Q: What does r2SCAN meta-GGA give for C11b WSi2 with Sb substituted on Si sites at the (112)[1-10] symmetric tilt grain boundary (Γ = 1/0.82 atoms/nm²) (remark: not checked against measurements)?
A: The change in ideal work of separation per segregant atom, Rice-Wang thermodynamic model, segregant at its most favourable site on either fracture surface (negative if embrittling) is -2.13 eV, the W_sep(segregated) − W_sep(clean), solute at the lowest-energy site on either fracture surface is -0.42 J m⁻² and the E_seg^FS (substitutional in bulk WSi2 → lowest-energy site on either fracture surface, negative = bound) is -3.19 eV.

Task: estimate the r2SCAN meta-GGA result for the hydrogen interstitial in hafnium zirconate (Pc, #7) (polar orthorhombic phase, alternating Hf/Zr (001) layers, charge state -1) (remark: such values missed their lab check).
Answer: O 1s binding energy shift from the defect-free crystal in the initial-state approximation, for one atom 2.1 Å from the defect centre (lower value of 2 site types at this distance) -0.33 eV, O 1s BE(defective) − BE(pristine), initial state only, single atom, higher-valued of 2 kinds of site at 2.1 Å from the defect centre -0.09 eV, initial-state O 1s core-level binding energy shift relative to pristine bulk for an atom 2.3 Å from the defect center (3rd highest value among 3 inequivalent site types at that distance) -0.14 eV, initial-state O 1s core-level binding energy shift relative to the pristine crystal for an atom 2.3 Å from the defect center (2nd highest value among 3 inequivalent site types at that distance) -0.05 eV, initial-state ΔEB(O 1s), defective minus perfect crystal, for a single atom 2.3 Å from the defect centre (highest signed value of 3 site types there) 0.07 eV and initial-state ΔBE(O 1s) vs. defect-free crystal (single atom at r = 2.5 Å from defect center) 0.02 eV

Q: What does ωB97X-D3(BJ) give for the gas-phase reaction Ru(dmbd)(CO)2 + Si(NH2)4 → RuH(NHSi(NH2)3)(dmbd)(CO)2 (second reactant: a molecular model of an amino group; surface modeled: silicon nitride; dmbd: 2,3-dimethylbutadiene) (remark: the new group bends back onto the metal, which a surface may not allow; the path may end in a higher isomer of the product)?
A: The d(H–N) of the broken bond in the product is 3.76 Å, the H–N Mayer bond order in the product (broken bond) is 0.03, the length of the newly formed Ru–H bond in the product is 1.62 Å, the Mayer bond order of the new Ru-H bond in the product is 0.84, the length of the newly formed Ru–N bond in the product is 2.17 Å and the Mayer bond order of the new Ru-N bond in the product is 0.55.

Q: What does LAK on r2SCAN geometries give for an O atom (bonded to 4 Ga; 2.78 Å from the defect) at an O vacancy holding one H (charge +1; as H on metal; the missing O was bonded to 2 Ga and 1 Zn; nearest metals Ga at 1.9 Å, Ga at 2.0 Å, Ga at 3.2 Å, Ga at 3.3 Å and Zn at 3.5 Å) in gallium zinc oxide (amorphous, 5 Ga per 1 Zn) (remark: such values missed their lab check; a learned potential made the glass)?
A: The oxygen-17 quadrupolar coupling C_Q is 3.28 MHz.